Crystal & Space group & Method & Remark & Formation energy [eV per atom] \\
\hline
Hf2TiTe6 & C2/m & MACE-MPA-0 (machine-learned potential) & doubtful: it includes the strain energy of another functional's geometry & -0.80 \\
orthorhombic Hf$_5$Co & Cmmm & DFT (r2SCAN) & doubtful: it includes the strain energy of another functional's geometry & 0.14 \\
trigonal cobalt iridium fluoride CoIrF6 & P3, No. 143 & DFT (PBEsol) & - & -1.55 \\
hexagonal KLuTe$_2$ & P6$_3$/mmc & DFT-LDA & - & -1.33 \\
In4GeS3 & I4/mmm & hybrid DFT (HSE06) & doubtful: it includes the strain energy of another functional's geometry & -0.32 \\
tetragonal PdNiAu$_6$ & I4/mmm & AM05 & doubtful: it includes the strain energy of another functional's geometry & 0.01 \\
hexagonal TiWIr$_6$ & P-6m2 & OFR2 & - & -0.57 \\
monoclinic V$_2$Mo$_5$ & C2/m & r2SCAN+rVV10 & - & -0.12 \\
B4P3Bi & I-42m & hybrid DFT (HSE06) & - & -0.06 \\
monoclinic C$_5$H$_{13}$Cl$_3$N$_2$Zn & P2$_1$ & LAK & doubtful: it includes the strain energy of another functional's geometry & -0.50 \\
tetragonal Pt$_8$Cu & I4/mmm & BLYP & - & -0.05 \\
Tl2BaCd2Se4 & C2/m & DFT (PBEsol) & - & -0.76 \\
cubic TaRuPt$_4$ & F-43m & MS-B86bl & - & -0.06 \\
orthorhombic MnFe$_2$Pb$_3$ & Cmmm & BEEF-vdW & - & 0.35 \\
RuRh4Ni5 & P3m1 & DFT (PBEsol) & - & 0.10 \\
TiVPd4 & C2/m & DFT-LDA & doubtful: it includes the strain energy of another functional's geometry & -0.49 \\
hexagonal Hf$_3$GeN$_2$ & P6$_3$/mmc & WC & doubtful: it includes the strain energy of another functional's geometry & -1.61 \\
Co2Fe & I4/mcm & MACE-MPA-0 (machine-learned potential) & - & 0.28 \\
AlMnNi2C & P4/mmm & RPA@PBEsol & doubtful: it includes the strain energy of another functional's geometry & -0.18 \\
tetragonal CoPt$_2$Ni$_9$ & P4/mmm & DFT (r2SCAN) & doubtful: it includes the strain energy of another functional's geometry & -0.06 \\
hexagonal Ba$_6$AlSbP & P-6 & hybrid DFT (HSE06) & doubtful: it includes the strain energy of another functional's geometry & -0.66 \\
tetragonal Ca$_4$Ag$_4$Bi$_3$Sb & I4mm & DFT (r2SCAN) & - & -0.67 \\
Ta4W2Mo3 & P-3m1 & hybrid DFT (HSE06) & doubtful: it includes the strain energy of another functional's geometry & -0.16 \\
tetragonal NbAu$_6$Zn & P4/mmm & vdW-DF-C09 & doubtful: it includes the strain energy of another functional's geometry & -0.01 \\
cubic Fr$_2$AgBr$_6$ & Fm-3m & DFT (r2SCAN) & - & -1.10 \\
CaTiIrAl & F-43m & N12 & - & -0.41 \\
rhombohedral Ca$_4$PdS$_6$ & R-3c & SevenNet-l3i5+D3(BJ) (machine-learned potential) & - & -1.65 \\
rhombohedral BaMgC$_2$N$_4$ & R-3m & WC & - & -0.68 \\
Sr2LuO3F & P4/nmm & DFT (r2SCAN) & - & -3.50 \\
cubic CsYbF$_3$ & Pm-3m & DFT (PBEsol) & doubtful: two programs disagree under PBEsol & -3.72 \\
tetragonal Mn$_5$Al$_3$ & I4/mcm & DFT (r2SCAN) & - & -0.12 \\
tetragonal TaNi$_6$Si & P4/mmm & DFT (r2SCAN) & - & -0.36 \\